Task: estimate the PBEsol on r2SCAN geometries result for Mg_i in amorphous Ga2O3 (charge +2, mean over cells) (remark: not checked against measurements; a learned potential made the glass; a lower path may be missing).
Answer: Em (10 Å, from lowest-energy site) 2.69 eV

Task: estimate the DFT (r2SCAN) result for an extra Y atom in hydrogenated amorphous silicon carbide (SiC:H) with 42% H (charge +1, mean over cells) (remark: not checked against measurements; the glass is a bond-switching model; a lower path may be missing).
Answer: Em (10 Å, from lowest-energy site) 3.02 eV

Q: What does DFT (r2SCAN) give for an additional lanthanum atom in an amorphous Si-rich SiN:H matrix with 13 atomic percent hydrogen (charge +1, mean over cells) (remark: not checked against measurements; the glass is a bond-switching model)?
A: The Em (10 Å, from lowest-energy site) is 3.23 eV.

Q: What does DD-PBE0 on r2SCAN geometries give for an additional Ag atom in porous low-k organosilicate (SiCOH) containing two CH3 groups for every three Si (charge 0, mean over cells) (remark: not checked against measurements; the glass is a bond-switching model)?
A: The Em (10 Å, from lowest-energy site) is 0.04 eV.

Q: What does DD-PBE0 on r2SCAN geometries give for an extra Ni atom in amorphous Hf2Si2O5N2 (charge 0, mean over cells) (remark: not checked against measurements; a learned potential made the glass; an electronic state is unsure)?
A: The Em (10 Å, from lowest-energy site) is 1.98 eV.

Task: estimate the HSE06 on r2SCAN geometries result for Ca_i in amorphous In2O3 (charge +2, mean over cells) (remark: not checked against measurements; a learned potential made the glass).
Answer: Em (10 Å, from lowest-energy site) 2.73 eV

Task: estimate the DD-PBE0 on r2SCAN geometries result for Ni_i in amorphous GeS2 (charge 0, mean over cells) (remark: not checked against measurements; a learned potential made the glass; the guest binds to a flaw of the glass in some cells; charge or spin leaves the guest in some cells).
Answer: Em (10 Å, from lowest-energy site) 1.63 eV

Q: What does r2SCAN+rVV10 on r2SCAN geometries give for Rh_i in amorphous SrTiO3 (charge +1, mean over cells) (remark: not checked against measurements; a learned potential made the glass)?
A: The Em (10 Å, from lowest-energy site) is 2.56 eV.

Task: estimate the DFT (r2SCAN) result for Co_i in amorphous TeO2 (charge +2, mean over cells) (remark: not checked against measurements; a learned potential made the glass).
Answer: Em (10 Å, from lowest-energy site) 1.58 eV

Q: What does r2SCAN+rVV10 on r2SCAN geometries give for an extra Zn atom in amorphous MgSiO3 (charge +2, mean over cells) (remark: not checked against measurements; a learned potential made the glass; a lower path may be missing)?
A: The Em (10 Å, from lowest-energy site) is 2.64 eV.

Task: estimate the r2SCAN+rVV10 on r2SCAN geometries result for Ni_i in amorphous Ta3N5 (charge 0, mean over cells) (remark: not checked against measurements; a learned potential made the glass; charge or spin leaves the guest in some cells; an electronic state is unsure).
Answer: Em (10 Å, from lowest-energy site) 1.58 eV

Q: What does r2SCAN+rVV10 on r2SCAN geometries give for an extra Rh atom in amorphous SiOₓ with x = 1.75 (charge +1, mean over cells) (remark: not checked against measurements; the glass is a bond-switching model; an electronic state is unsure)?
A: The Em (10 Å, from lowest-energy site) is 2.98 eV.